Computed values

DD-RSH-CAM predicts that Br_Te in trigonal Te [P3_121, trigonal] (remark: this method missed its lab check) has a most positive stable charge state of 1 e. PW6B95-D3(BJ)//ωB97X-D3(BJ) predicts that the gas-phase reaction Si(CH3)2(N(CH3)2)2 + Si(O)(OSiH3)2 → Si(CH3)2(N(CH3)2)(OSi(OSiH3)2(N(CH3)2)) (second reactant: a molecular model of a silanone, which is an Si=O; surface modeled: silica) (remark: not checked against measurements) has a H(products) − H(reactants) at 298 K of -339.4 kJ mol⁻¹. LAK with a full core hole on r²SCAN geometries predicts that an O atom (neighbours In at 2.09 Å (which has 5 O), In at 2.19 Å (6 O), In at 2.37 Å (6 O), In at 2.45 Å (6 O)) in amorphous indium gallium zinc oxide with an atomic ratio of In:Ga:Zn = 5:1:6 (defect-free, quenched sample 3, 1 eV broadening, energy scale calibrated to ZnO's measured peak) (remark: not checked against measurements; a learned potential made the glass) has an O K-edge absorption intensity at the top of peak 1 of 2 (as a cross section) of 0.99 Mb and a peak absorption cross section at the oxygen K edge (2nd peak out of 2) of 0.81 Mb. rev-vdW-DF2 gives adsorbed MoO(acac) on the molybdenum (321) surface (acac: acetylacetonate) a shortest bond from adsorbate Mo to surface Mo of 2.56 angstrom, a d_min(C–Mo), adsorbate C to surface Mo of 2.46 angstrom, a d_min(O–Mo), adsorbate O to surface Mo of 2.04 angstrom, a largest Mo-C bond length inside the adsorbate of 2.52 angstrom, a d_max(C-C) within the adsorbate of 1.51 angstrom and a largest C-O bond length inside the adsorbate of 1.46 angstrom.